Simulation summary

r²SCAN gives CdPb3Se2Te2 (R3m) (on the lattice of MgPb3Se2Te2) a hole mass (harmonic mean over directions) of 0.296 m_e.
r²SCAN+rVV10 predicts that KCaSbBr₂Cl₄ (No. 5) (remark: doubtful) has a hole mass (harmonic mean over directions) of 1.974 m_e.
GLLB-SC predicts that Cd₅SnS₅Se (No. 8) (remark: doubtful) has a hole mass (harmonic mean over directions) of 1.760 m_e.
r²SCAN gives Al₄AsP₃S₈Se₈ (No. 5) a hole mass (harmonic mean over directions) of 1.281 m_e.
r²SCAN gives LaYO₂Te (No. 107) (-2.4% (001) biaxial strain, out-of-plane dimension fixed) a hole mass (harmonic mean over directions) of 0.466 m_e, an energy relative to the unstrained cell of 16.97 meV/atom and a mean in-plane stress, positive in tension of -5.737 GPa.
HSE06+D3 gives C₁₈H₁₂N₄ (No. 2) (+1.5% (001) biaxial strain) (remark: doubtful) a hole mass (harmonic mean over directions) of 1.042 m_e.
GGA-PBEsol predicts that Be₂CuGaTe₄ (No. 121) has a hole mass (harmonic mean over directions) of 0.232 m_e, a shear modulus (Hill average) of 32.34 GPa, a Young's modulus (Hill average) of 81.92 GPa, an elastic constant C11 of 87.89 GPa and an elastic constant C12 of 43.50 GPa.
r²SCAN+D3(BJ) predicts that C₄H₆N₄O₃Se₂ (No. 2) (remark: doubtful) has a hole mass (harmonic mean over directions) of 5.956 m_e.
r²SCAN+rVV10 gives La₂SeO₅ (No. 39) (remark: doubtful) a hole mass (harmonic mean over directions) of 5.595 m_e.
GAM predicts that C₂Cl₁₆Si₆ (No. 2) (under 3 GPa pressure) (remark: doubtful) has a hole mass (harmonic mean over directions) of 2.821 m_e.
r²SCAN+rVV10 gives C₆H₁₈SSi₂ (No. 15) (remark: doubtful) a hole mass (harmonic mean over directions) of 3.696 m_e.
GGA-PBEsol gives Bi₁₂HfO₂₀ (No. 197) (+1.2% (001) biaxial strain) a hole mass (harmonic mean over directions) of 0.905 m_e, an energy relative to the unstrained cell of 1.528 meV/atom and a mean in-plane stress, positive in tension of 1.583 GPa.